First-principles data

r2SCAN+D3(BJ) predicts that W$_2$MoSe$_6$ (P$\bar{6}$m2) (under biaxial strain of +1.5% in the (0001) plane, other dimensions fixed) has a mean electron mass of 0.70 m_e.

SCAN predicts that Ba$_3$Ga$_2$O$_6$ (I4/mmm) has a mean electron mass of 0.37 m_e.

AK13 gives BaPb$_2$Te$_2$Se (Immm) (remark: doubtful) a mean electron mass of 0.22 m_e.

rVV10 gives C6H16I2N2Pd (C2/c) (at 3 GPa) a mean electron mass of 1.00 m_e.

LAK gives chalcopyrite MgSiN$_2$ (under biaxial strain of +2.4% in the (001) plane) a mean electron mass of 0.44 m_e.

r2SCAN-L predicts that SrSnP$_2$O$_8$ (C2/m) has a mean electron mass of 0.65 m_e.

HSEsol gives CaAl$_2$S$_4$ (I422) (-1.6% uniaxial strain parallel to [100]) a mean electron mass of 0.45 m_e.

r²SCAN predicts that Pb$_4$GeS$_2$Se$_3$ (R3m) has a mean electron mass of 0.18 m_e.

r2SCAN+D3(BJ) predicts that C$_2$H$_4$O$_2$SSe (Pc) (ε = -3% along [010], all other strain components zero) has a mean electron mass of 1.01 m_e.

GGA-PBEsol gives KTlO (C2/m) (ε = -3.6% along [010], all other strain components zero) a mean electron mass of 0.38 m_e.

revTPSS gives pyrochlore La$_2$Sn$_2$O$_7$ (-3% uniaxial strain parallel to [001]) a mean electron mass of 0.33 m_e.

r²SCAN gives PbCu$_2$GeO$_4$ (I222) a mean electron mass of 1.10 m_e.